Computed values

Mg1 Pt2 Sc1 (Fm-3m, #225) by r2SCAN → net magnetic moment 0.0 μB/atom
Ac1 Na1 Sb2 Te1 (P4/nmm, #129) by r2SCAN+rVV10 → net magnetic moment 0.0 μB/atom
CsSbAsF7 (P1) by PBE0 → net magnetic moment 0.0 μB/atom
LiIn5Te8 (P-42m) by r2SCAN+rVV10 → net magnetic moment 0.0 μB/atom
BaPb2Bi2Sb2 (R-3m) by r2SCAN → net magnetic moment 0.0 μB/atom
Berthollet's salt phase II (R3m, #160) by r2SCAN → net magnetic moment 0.0 μB/atom
K1 Sc1 Te4 Zn2 (C2/m, #12) by r2SCAN → net magnetic moment 0.0 μB/atom
Bi1 O8 Sm1 V2 (I4132, #214) by r2SCAN (remark: 4f moments left out) → net magnetic moment 0.0 μB/atom